Calculated properties

Ca incorporated on the La sublattice in orthorhombic La₂TeO₆ (lanthanum orthotellurate) in P2₁2₁2₁ was studied in r²SCAN, where its room-temperature width of the acceptor's emission band equals 0.71 eV. Within the study of a defect (r2SCAN, along one configuration coordinate), Ni incorporated on the Cu sublattice in chalcopyrite CuBS₂ is found to have a room-temperature width of the acceptor's emission band of 0.23 eV and a defect's Huang-Rhys factor of 2.9.